DFT results

According to r2SCAN meta-GGA, an O atom (bonded to 3 In and 1 Zn; 3.34 Å from the defect) at interstitial H (charge -1; as a hydroxyl; nearest metals Zn at 2.4 Å, In at 2.5 Å, Zn at 2.6 Å, In at 2.8 Å and In at 3.1 Å) in amorphous In-Zn oxide (In:Zn = 2:1) (remark: not checked against measurements; a learned potential made the glass; metals trap two of the electrons, and in HSE06 such forms are almost never as stable as charge +1; includes a lasting rearrangement of the glass; without the cell's charged background, about 0.2 eV higher per unit of positive charge; with the core hole its sign may differ) has an O 1s XPS binding energy shift (initial-state approximation) referenced to the mean of all O sites in the defect-free film of -0.09 eV and an O 1s binding energy shift without final-state effects, relative to the same atom in the absence of the defect of 0.00 eV.
At the r2SCAN meta-GGA level, an O atom (bonded to 4 Zn; 2.66 Å from the defect) at interstitial H (charge -1; as H on metal; nearest metals Zn at 1.6 Å, Zn at 1.7 Å, Zn at 2.3 Å, Zn at 2.5 Å and Ga at 2.9 Å) in amorphous ternary oxide containing gallium and zinc in a mole ratio of 1 to 2 (remark: not checked against measurements; a learned potential made the glass; usually not the lowest form at this charge; without the cell's charged background, about 0.2 eV higher per unit of positive charge; with the core hole its sign may differ) shows an O 1s XPS binding energy shift (initial-state approximation) referenced to the mean of all O sites in the defect-free film of -0.31 eV and an O 1s binding energy shift without final-state effects, relative to the same atom in the absence of the defect of -0.20 eV.
At the r2SCAN meta-GGA level, an O atom (bonded to 2 In and 1 Ga; 2.92 Å from the defect) at an O vacancy holding one H (charge -1; as H on metal; the missing O was bonded to 3 Ga; nearest metals Ga at 1.5 Å, Ga at 2.1 Å, Ga at 2.4 Å, Ga at 3.7 Å and Ga at 3.8 Å) in In-Ga-Zn oxide (amorphous, 1:4:1 metal atomic ratio) (remark: not checked against measurements; a learned potential made the glass; metals trap two of the electrons, and in HSE06 such forms are almost never as stable as charge +1; without the cell's charged background, about 0.2 eV higher per unit of positive charge; with the core hole its sign may differ) shows an O 1s XPS binding energy shift (initial-state approximation) referenced to the mean of all O sites in the defect-free film of -0.35 eV and an O 1s binding energy shift without final-state effects, relative to the same atom in the absence of the defect of -0.18 eV.
According to r2SCAN meta-GGA, an O atom (bonded to 3 In and 1 Ga; 3.09 Å from the defect) at interstitial H (charge +1; as a hydroxyl; nearest metals Ga at 2.4 Å, In at 2.6 Å, In at 2.7 Å, In at 2.8 Å and In at 3.1 Å) in amorphous ternary oxide containing indium and gallium in a mole ratio of 3 to 1 (remark: not checked against measurements; a learned potential made the glass; without the cell's charged background, about 0.2 eV higher per unit of positive charge; with the core hole its sign may differ) has an O 1s XPS binding energy shift (initial-state approximation) referenced to the mean of all O sites in the defect-free film of -0.54 eV and an O 1s binding energy shift without final-state effects, relative to the same atom in the absence of the defect of 0.05 eV.